Simulation summary

Calculations on γ-CuI (F-43m) (at 2 GPa) with PBEsol yield a polycrystalline shear modulus in the Voigt-Reuss-Hill approximation of 16.04 GPa, a Young's modulus E in the Hill approximation of 44.24 GPa, an elastic modulus C$_{11}$ of 73.26 GPa, an elastic modulus C$_{12}$ of 55.15 GPa and an elastic modulus C$_{44}$ of 23.51 GPa. In the lab, CuI (sphalerite, F-43m) at ambient pressure shows a C11 of 45.1 GPa, a C12 of 30.7 GPa and a C44 of 18.2 GPa.
Calculations on Ir$_2$Cu (I4/mmm) with r2SCAN yield a ρλ figure of merit for basal-plane transport of 7.252 10⁻¹⁶ Ω m² and a ρ$_{0λ}$ along c of 7.622 10⁻¹⁶ Ω m².
With N12, we obtain for BaTiIrIn (F-43m) an average volume per atom of 20.9 Å³ per atom.
With PET-OMat-S (machine-learned potential), we obtain for CoFePt$_2$ (I$\bar{4}$m2) (remark: not the ground state; without LO-TO splitting) a highest phonon wavenumber at q = 0 (without LO–TO splitting) of 189 cm-1.
Calculations on Ca$_2$MgN$_2$ (C2/m) (-0.5% biaxial strain parallel to (001)) with MACE-MPA-0 (machine-learned potential) yield a strain energy of 0.359 meV atom⁻¹ and a mean in-plane stress (negative in compression) of -0.666 GPa.
Calculations on 1T-titanium disulphide (P$\bar{3}$m1) (under uniaxial strain of -2% in the [11$\bar{2}$0] direction) with r2SCAN+D3(BJ) yield a lowest zone-centre optic mode frequency (negative when imaginary) of 145.3 cm-1.
Calculations on TiPd2 (Immm) with PBEsol yield an electron-phonon coupling parameter of 0.254 and a conduction-electron mean free path at 300 K of 9.715 nm.
With PBEsol, we obtain for ordered In$_{0.25}$Al$_{0.75}$P$_{0.75}$Sb$_{0.25}$ (Pmm2) (-3% biaxial strain parallel to (001)) a calculated E$_g$ of 0.46 eV.
Calculations on NiY$_2$GeO$_6$ (R$\bar{3}$) with PET-OMat-S (machine-learned potential) yield an elastic modulus C$_{44}$ of 48.39 GPa, a Poisson's ratio ν$_H$ in the Hill approximation of 0.319, a longitudinal sound velocity v$_l$ (polycrystalline) of 5.825 km/s, a polycrystalline transverse sound velocity of 3.004 km/s and an elastic-constant Debye temperature T$_D$ of 445.7 K.
With PET-MAD-S 1.6 (machine-learned potential), we obtain for B$_4$N$_2$PAs (R3m) (under uniaxial strain of -0.5% in the [0001] direction) an average volume per atom of 9.2 Å³ per atom.
With evGW@r2SCAN, we obtain for MgScAlO4 (R3m) a calculated smallest direct gap of 7.349 eV.
With r2SCAN+rVV10+SOC, we obtain for Cu$_2$Au$_2$Ag (C2/c) a D(E) averaged from about 0.4 eV below to about 0.4 eV above E$_F$ of 0.265 states/eV per atom and an excess enthalpy over a mechanical mixture of Immm Au$_4$Ag and Immm Cu$_4$Ag of -29.82 meV atom⁻¹.
Calculations on WCoIr (Imm2) with r2SCAN yield a D(E) averaged from about 0.2 eV below to about 0.2 eV above E$_F$ of 0.817 states/eV per atom, a ⟨v$_F$⟩ of 3.579 10⁵ m/s, a spin polarization near the Fermi level of -51.45 % and a maximum spin magnetic moment on a single atom of 1.467 μ_B.
Calculations on ThSeF2 (Pmmn) with PBEsol yield a polycrystalline transverse sound velocity of 2.263 km/s and an elastic-constant Debye temperature T$_D$ of 294.3 K.
Calculations on PdAu$_3$ (I4/mmm) with SCAN (remark: doubtful) yield a ⟨v$_F$⟩ of 10.10 10⁵ m/s.
Calculations on CuCdInS$_3$ (Cm) with r2SCAN (remark: doubtful: the gap is so narrow that the bands may be inverted) yield a reciprocal of the direction-averaged inverse hole effective mass of 0.255 m_0.